r²SCAN predicts that Rb3NaIrO6 (R-3c) has a mean Bader basin volume (Rb) of 25.4 Å³, a mean Bader basin volume (Na) of 9.0 Å³, a mean Bader basin volume (Ir) of 9.5 Å³ and a mean Bader basin volume (O) of 16.1 Å³.
r2SCAN+rVV10 gives orthorhombic Rb<sub>2</sub>CaPbSb<sub>2</sub> (No. 72) a mean Bader basin volume (Rb) of 33.8 Å³, a mean Bader basin volume (Ca) of 16.8 Å³, a mean Bader basin volume (Pb) of 34.0 Å³ and a mean Bader basin volume (Sb) of 60.6 Å³.
r²SCAN predicts that orthorhombic LaIrAl<sub>4</sub> (No. 63) has a mean Bader basin volume (La) of 22.2 Å³, a mean Bader basin volume (Ir) of 36.8 Å³ and a mean Bader basin volume (Al) of 14.5 Å³.
r²SCAN gives tetragonal Sc<sub>3</sub>AgC (No. 140) a mean Bader basin volume (Sc) of 12.0 Å³, a mean Bader basin volume (Ag) of 36.7 Å³ and a mean Bader basin volume (C) of 18.5 Å³.